First-principles data

[optB88-vdW//rev-vdW-DF2] dissociation of adsorbed CH3CH2CH2CH2 into adsorbed CH3CH2CH2CH and H on Rh(100) (remark: not checked against measurements): reaction energy for separately adsorbed reactants and products = -0.15 eV
[rev-vdW-DF2] MoOCl3 on NH-precovered Mo(110) (10.7 NH/nm²), in-plane cell area 1.12 nm² (remark: the layer rearranges into a higher form than its reference, and a lower one may exist; it may split as it lands): total net Bader charge summed over the adsorbate atoms = -1.73 e, change in surface work function after adsorption = 1.29 eV, highest adsorbate normal-mode frequency (harmonic approximation) = 533 cm-1
[r²SCAN + T-matrix] α-Al2O3 in R-3c, P on Al's site, neutral (remark: not checked against measurements): lowest resonant phonon-scattering frequency, sharp or broad, from the scattering phase shifts = 6.3 THz
[r²SCAN-D4//ωB97X-D3(BJ)] reaction of SiH2Cl2 with PH3 to form PH2SiH2Cl and HCl in the gas phase (remark: the same calculation in ωB97M-V missed its lab check on activation energies): enthalpy of the singlet transition state relative to the separated reactants at 298 K = 126.9 kJ mol⁻¹